Calculated properties

- Al(CH3)3 on the (0001) surface of ruthenium precovered with 5.9 chlorine atoms per nm², 1.02 nm² surface supercell: RPBE//rev-vdW-DF2 (remark: the same calculation in rev-vdW-DF2 missed its lab check on clean surfaces) adsorption energy (negative if bound) 0.53 eV
- O3/α-cristobalite SiO2(101) with 4.9 Cl nm⁻², undissociated, 0.61 molecules/nm²: RPBE-D3//r2SCAN+rVV10 (remark: not checked against measurements; at best metastable, as a reacted form is lower in r2SCAN+rVV10) adsorption energy (negative if bound) -0.11 eV
- CH3CH(CH3)OH adsorbed on CH2CHCH2-precovered Rh(111) with 3.0 CH2CHCH2 per nm², 1.01 nm² surface supercell: r2SCAN+rVV10//rev-vdW-DF2 (remark: the same calculation in rev-vdW-DF2 missed its lab check on clean surfaces; the slab's lower magnetic state isn't used) adsorption energy (negative if bound) -0.80 eV
- CO2 on clean Ta-terminated θ-TaN(0001), undissociated, 1.12 molecules/nm²: vdW-DF2 (remark: the same calculation in r2SCAN+rVV10 missed its lab check; the surface is metastable, as it has a lower form; at best metastable, as a reacted form is lower in r2SCAN+rVV10) adsorption energy (negative if bound) -1.72 eV